With DD-PBE0, we obtain for a-InGaZnO4 (cooled at 3 K/ps) with interstitial O (at a site where it rests at charge 0 as a peroxide ion, with O bonded to Zn at 1.97 Å, Ga at 2.11 Å, In at 2.29 Å, and O bonded to Zn at 2.08 Å, Zn at 2.14 Å, Fermi level at the conduction band minimum, against ½O2) (remark: a learned potential made the glass; not checked against measurements, and a related check on crystals missed; one site in one model) a formation energy (charge -2) of -1.77 eV.
With r²SCAN+rVV10, we obtain for the reaction Si-O + H2O → Si-OH + H-O of one molecule with one Si-O bond in reduced-density amorphous SiO2 (attack at the Si of one SiO4 unit, 1.63 Å bond taken as typical, leaving O shared by 2 Si with a bridging angle of 127°) (remark: not checked against measurements; the glass is a bond-switching model) an energy of the molecule beside the bond before it reacts (relative to the free gas and the empty glass) of -0.48 eV.
With transition-state theory on PBEsol, we obtain for a single Ru adatom at a B step (with a triangular microfacet), with W in every third site of its edge, of Ru(0001) (remark: the same calculation in r2SCAN+rVV10 missed its lab check on barriers; the added element's arrangement is assumed) a rate per path of hopping on the terrace (25 °C) of 0.87 s⁻¹, a rate per path of hopping on the terrace (100 °C) of 300 s⁻¹, a rate per path of hopping on the terrace (250 °C) of 240000 s⁻¹ and a rate per path of hopping on the terrace (400 °C) of 9.5e+06 s⁻¹.
With transition-state theory on rev-vdW-DF2//r²SCAN+rVV10, we obtain for the reaction Hf(NMe2)4 → HfC8H24N4(H)* (in which the surface's O-H bond parts, with what it took from the surface in brackets; Hf(NMe2)4 = tetrakis(dimethylamido)hafnium) at a full inhibitor layer of (dimethylamino)trimethylsilane (bound by SiMe3(NMe2) + H* → SiC3H9* + C2H7N; 2.5 per nm²) on amorphous HfO2 surface bearing 6.7 OH groups per nm² (1.19 nm² periodic slab, gas held at 10 Pa) (remark: not checked against measurements; a product has no bond to the surface, and might desorb; one patch of a glass that a learned potential made; the product can fall back, so it assumes a further step that takes 1 s; with estimated vibrations) a log10 of the net rate per site in s⁻¹, ignoring competing reactions (150 °C) of -16.1, a log10 of the net rate per site in s⁻¹, ignoring competing reactions (250 °C) of -17.0 and a log10 of the net rate per site in s⁻¹, ignoring competing reactions (350 °C) of -17.6.